r2SCAN+rVV10 run on β-Si3N4(0001) surface with 6.0 NH2 groups and 6.0 NH groups per nm², etch step (*N)2(*NH)Si(CF3) + HF(g) → (*N)2SiF(CF3) + *NH2 (HF breaking the Si-N back bond (to *NH)), simulation cell of 1.50 nm² (remark: the path runs on past a lower adduct) finished: ZPE(product) − ZPE(separated reactants) = 0.11 eV